orthorhombic VNb2TaO8 in Imm2, #44 by GGA-PBEsol (remark: not the ground state; doubtful) => V/N 11.3 Å^3/atom
tetragonal FeCo2Pt in I-4m2, #119, (100) surface, film thickness 3.6 Å by BEEF-vdW => net spin moment 1.80 μB/atom
orthorhombic InGaPSb in I2_12_12_1, #24, substitutional Si on the P site (Si_P), 1 of 8 replaced by GGA-PBEsol => substitution energy 1.16 eV
rhombohedral Ba2AuCu in R3m, #160, (11-20) surface, film thickness 9.1 Å by r²SCAN => surface energy 0.53 J m-2
orthorhombic Sr2CaNAs in Imma, #74, substitutional Bi on the As site (Bi_As), 1 of 8 replaced by HSE => substitution energy 0.34 eV
monoclinic ordered Hf0.75Ti0.25N in C2/m, #12 by HSEsol => density of states N(E) averaged over approximately E_F ± 0.4 eV 0.296 states/eV per atom
tetragonal Pd2CuIn in I4/mmm, #139 by optB88-vdW (remark: doubtful: it includes the strain energy of another functional's geometry) => E_form -0.35 eV/atom
tetragonal Ni2CuAl in I-4m2, #119, (100) surface, film thickness 7.1 Å by optB88-vdW (remark: doubtful: it includes the strain energy of another functional's geometry) => surface energy 2.23 J m-2
hexagonal FeCoSi in P-62m, #189, (10-10) surface, film thickness 20.3 Å by PET-OMat-S (machine-learned potential) => surface energy 2.39 J m-2
monoclinic HfPt4In in P2_1/m, #11 by HSE => density of states N(E) averaged over approximately E_F ± 0.4 eV 0.244 states/eV per atom
hexagonal CaC6 in P6_3/mmc, #194, substitutional La on the Ca site (La_Ca), 1 of 8 replaced by HISS+SOC => density of states N(E) averaged over approximately E_F ± 0.4 eV 0.166 states/eV per atom
monoclinic Bi2Te2Se in P2_1/m, #11, (010) surface, film thickness 6.5 Å by LDA (remark: doubtful: the cell's symmetry or starting geometry may have kept it from a lower structure) => VBM depth below vacuum 5.01 eV
monoclinic Hf4Ti2SiGe3 in Cm, #8 by r²SCAN => mean nearest-neighbour (NN) distance of silicon for a coordination number of 9 2.650 Å, mean nearest-neighbour (NN) distance of germanium for a coordination number of 9 2.783 Å
tetragonal Sr2Au3Al4Sb in P-4m2, #115, neutral Au vacancy (V_Au) (4-fold site), 30-atom cell, μ_i = μ_i(pure element) by HSE (remark: doubtful: it includes the strain energy of another functional's geometry) => ΔE_f 0.78 eV
tetragonal TiPt2Cu in P4/mmm, #123, (110) surface, film thickness 6.8 Å by LDA => density of states N(E) averaged over approximately E_F ± 0.2 eV 0.433 states/eV per atom
rhombohedral MgY2GeO6 in R-3, #148, (11-20) surface, film thickness 10.8 Å by r²SCAN => surface energy 1.27 J m-2
Ir2NiGe4, (001)-cut slab, ca. 11 Å thick, in the ordered crystal's own setting, outermost Ir sites occupied by Ru by HISS => work function Φ 4.31 eV
rhombohedral Sc8P3Te3S in R-3m, #166, neutral S interstitial (S_i), 30 atoms/cell by HISS => density of states N(E) averaged over approximately E_F ± 0.4 eV 0.350 states/eV per atom
LaTaN2O in Pmc21 by r2SCAN+D3(BJ) => V/N 13.2 Å^3/atom
Cs3F2Cl in P-3m1 by r2SCAN+rVV10 => E_form -2.70 eV/atom
Ca3PBr3 in Pm-3m, Cu substituting for Ca, 4.76% Cu by r²SCAN (remark: doubtful: the result may have an error that comes from the set-up or the analysis) => mean dopant–neighbour distance over the 6 closest atoms 2.857 Å
Ti2Mo8Ge3Si3 in P1, neutral Ti-on-Ge antisite (next to 2 Ge and 8 Mo), 32-atom cell by GGA-PBEsol (remark: doubtful: it relaxed to a cell whose proportions differ from the given one's by over 8%) => density of states N(E) averaged over approximately E_F ± 0.4 eV 0.618 states/eV per atom
monoclinic Ba2BiSb3O8 in Cm, #8 by rev-vdW-DF2 => E_form -1.98 eV/atom
tetragonal NiCu3 in I4/mmm, #139, substitutional Li on the Ni site (Li_Ni), 1 of 8 replaced by r²SCAN => a-axis lattice constant 3.567 Å, c 7.023 Å, mean dopant–neighbour distance over the 12 closest atoms 2.526 Å, relative change in mean atomic volume 0.362 %